DFT results

Ni$_2$TaTe$_2$ (space group Pnma), r2SCAN-relaxed structure, b < a < c | r2SCAN (remark: without dispersion, so weakly bound layers or chains may lie too far apart) | mean Fermi velocity v$_F$: 3.83 ×10⁵ m/s
ZrNbP (space group Pnma), r2SCAN structure, axes b < a < c | r2SCAN | mean Fermi velocity v$_F$: 4.25 ×10⁵ m/s
Sn$_5$Ir$_6$B$_2$ (space group P-62m), r2SCAN-optimized geometry | r2SCAN+SOC | mean Fermi velocity v$_F$: 5.51 ×10⁵ m/s
PtCaSi (space group P2$_1$/c), r2SCAN-relaxed structure, b < a < c | r2SCAN | mean Fermi velocity v$_F$: 5.39 ×10⁵ m/s
IrLaSi$_3$ (space group I4mm), r2SCAN-optimized geometry | r2SCAN+SOC | mean Fermi velocity v$_F$: 6.31 ×10⁵ m/s
Bi$_2$Pd$_3$Se$_2$ (space group C2/m), r2SCAN-relaxed structure, c < b < a | PBEsol | mean Fermi velocity v$_F$: 6.09 ×10⁵ m/s
Bi$_2$Pd$_3$S$_2$ (space group I2$_1$3), r2SCAN-optimized geometry | r2SCAN | mean Fermi velocity v$_F$: 6.77 ×10⁵ m/s
LiIrAl2 (space group Fm-3m), r2SCAN structure | LAK | mean Fermi velocity v$_F$: 9.11 ×10⁵ m/s
La$_2$Li$_2$Si$_3$ (space group Cmcm), relaxed using the r2SCAN functional, a the shortest axis and b the longest | PBEsol | mean Fermi velocity v$_F$: 4.05 ×10⁵ m/s
Sn$_3$NiHf$_5$ (space group P6$_3$/mcm), r2SCAN-optimized geometry | PBEsol | mean Fermi velocity v$_F$: 3.11 ×10⁵ m/s
CaNi4B (space group P6/mmm), r2SCAN structure | r2SCAN | mean Fermi velocity v$_F$: 3.43 ×10⁵ m/s
C15 Rh$_2$La (space group Fd-3m), r2SCAN-optimized geometry | PBEsol | mean Fermi velocity v$_F$: 4.53 ×10⁵ m/s